Computed values

Within optB86b-vdW, a 5-layer stack of BN in Ab Bc Ca Bc Ab stacking (sites lettered from the bottom, anions in capitals) (remark: not checked against measurements) is found to have a lattice constant (fixed at the lone layer's) of 2.510 Å, an interlayer binding energy (per interface) of 25.52 meV/Å², an electrostatic potential step (vacuum above minus below) of 0.0 mV and an out-of-plane 2D polarization (positive upward) of 0.000 pC/m. *CH2CH(CH)O → *CH2CH(C)O + *H over Mo(111) was studied in optB88-vdW//rev-vdW-DF2 (remark: not checked against measurements), where its reaction energy (each species adsorbed separately) equals -0.65 eV. Platinum at the carbon position (PtC) in zincblende SiC (charge state +2, free-carrier scattering neglected, defect concentration 1 × 10²⁰ cm⁻³) was studied in HSE06 (partly with r2SCAN force constants) + T-matrix and Boltzmann transport (remark: the same calculation in r2SCAN missed its lab check on dopants that give free carriers; from a small supercell, whose images affect the defect strongly), where its lattice thermal conductivity at 300 K (with only the defect's mass change) equals 168 W/(m K). Within ωB97X-D3(BJ), gaseous Si(SiCl3) (name: (trichlorosilyl)silicon) is found to have a zero-point energy of 0.174 eV, a lowest harmonic wavenumber of 105 cm-1 and a highest harmonic wavenumber of 635 cm-1.